First-principles data

Within PBEsol (partly with r2SCAN force constants) + T-matrix and Boltzmann transport, the Na_Zn defect in ZnO (q = -1, without phonon-carrier scattering, orientational average) (remark: the same calculation in r2SCAN missed its lab check on dopants that give free carriers; the defect's scattering is probably a little low) is found to have a lattice thermal conductivity at 300 K for a defect concentration of 1 × 10¹⁷ cm⁻³ of 46.4 W/m·K, a lattice thermal conductivity (LTC) with 1 × 10^18 defects/cm^3 at T = 300 K of 46.3 W/m·K, a phonon contribution to the thermal conductivity at 300 K with 1 × 10¹⁹ defects per cm³ of 45.4 W/m·K, a lattice heat conductivity for 1 × 10²⁰ defects per cubic centimetre at 300 K of 38.6 W/m·K and a lattice thermal conductivity (LTC) with 1 × 10^21 defects/cm^3 at T = 300 K of 19.5 W/m·K.
The H_As defect in GaAs (-2 charge state, H relaxes to an interstitial-like position next to the vacated site, phonon scattering by free carriers not included) was studied in r2SCAN + T-matrix and Boltzmann transport (remark: this method missed its lab check on dopants that give free carriers; the defect's scattering is probably a little low; may not be converged in the phonon mesh; rough, as it's largely extrapolated to long waves; rough, as an atom is too loosely held to be harmonic), where its lattice thermal conductivity (LTC) with 1 × 10^21 defects/cm^3 at T = 300 K equals 2.57 W/m·K.
Within HSE06 (partly with r2SCAN force constants) + T-matrix and Boltzmann transport, the Cu_Ge defect in zinc-blende Ge₀.₅Si₀.₅ (modeled as ordered, q = -1 defects at 1E20/cm³, no phonon scattering by electrons or holes) (remark: the same calculation in r2SCAN missed its lab check on dopants that give free carriers; rough, as its electronic state depends on the k-points; the real, disordered material conducts heat much less well; the force constants are rough) is found to have a lattice thermal conductivity at 300 K with defect scattering from the mass difference only of 129 W/m·K and a lattice thermal conductivity at 300 K with defect scattering from force-constant changes only of 29.7 W/m·K.
The Y_Ga defect in corundum-type Ga₂O₃ (neutral defects, 1 × 10²⁰ cm⁻³, directionally averaged) was studied in HSE06 (partly with r2SCAN force constants) + T-matrix and Boltzmann transport (remark: the same calculation in r2SCAN missed its lab check), where its lattice thermal conductivity at 300 K with defect scattering from the mass difference only equals 14.6 W/m·K and its lattice thermal conductivity at 300 K with defect scattering from force-constant changes only equals 13.4 W/m·K.
The Ir_C defect in 4H-SiC (4H phase, carbon k position, q = +1, 1×10²⁶ defects/m³, orientation-averaged, no scattering by free electrons or holes) was studied in r2SCAN + T-matrix and Boltzmann transport (remark: this method missed its lab check on dopants that give free carriers), where its lattice thermal conductivity at 300 K with defect scattering from the mass difference only equals 131 W/m·K.
Sn on As's site in zinc-blende AlAs (F-43m) (charge -1, no free-carrier scattering, 1e20 defects/cm³) was studied in HSE06 (partly with r2SCAN force constants) + T-matrix and Boltzmann transport (remark: the same calculation in r2SCAN missed its lab check on dopants that give free carriers; the defect's scattering is probably a little low), where its lattice thermal conductivity at 300 K with defect scattering from force-constant changes only equals 61.6 W/m·K.
Within HSE06 (partly with r2SCAN force constants) + T-matrix and Boltzmann transport, the Mg_In defect in ZnInGaO₄ (#160) (ordered structure, charge state +1, phonon-carrier scattering neglected, defect concentration 1×10²⁰ cm⁻³, directionally averaged) (remark: the same calculation in r2SCAN missed its lab check on dopants that give free carriers; the defect's scattering is probably a little low; the real, disordered material conducts heat much less well) is found to have a lattice thermal conductivity (T = 300 K, boundary mean free path Λb = 20 nm) of 4.85 W/m·K, a lattice thermal conductivity (T = 300 K, boundary mean free path Λb = 100 nm) of 7.96 W/m·K and a lattice thermal conductivity (T = 300 K, boundary mean free path Λb = 1000 nm) of 13.1 W/m·K.
Interstitial Cu in zinc-blende AlP (F-43m) (charge +1, no free-carrier scattering, 1e20 defects/cm³) was studied in PBEsol (partly with r2SCAN force constants) + T-matrix and Boltzmann transport (remark: the same calculation in r2SCAN missed its lab check on dopants that give free carriers; the defect's scattering is probably a little low), where its phonon thermal conductivity at 300 K including only the defect's force-constant perturbation and not its mass equals 70.0 W/m·K.